First-principles data

At the a model fitted to full electron-phonon transport (PBEsol, on bands fitted to HSE06's) level, BeHN (space group P4/nmm, no. 129) (carriers: electrons) shows a best power factor with electrons, as a mean over directions, by a model fitted to full matrix elements of 26 μW/(cm K²).
According to a model fitted to full electron-phonon transport (PBEsol, on bands fitted to HSE06's), KMgP (space group P4/nmm, no. 129) (carriers: electrons) has a best power factor with electrons, as a mean over directions, by a model fitted to full matrix elements of 3.2 μW/(cm K²).
At the a model fitted to full electron-phonon transport (PBEsol, on bands fitted to HSE06's) level, GaSe (space group P-3m1) (carriers: electrons) shows a best power factor with electrons, as a mean over directions, by a model fitted to full matrix elements of 7.1 μW/(cm K²).
According to a model fitted to full electron-phonon transport (PBEsol, on bands fitted to HSE06's, with spin-orbit coupling), I2Pb (space group P63/mmc, no. 194) (carriers: electrons) has a best power factor with electrons, as a mean over directions, by a model fitted to full matrix elements of 2.8 μW/(cm K²).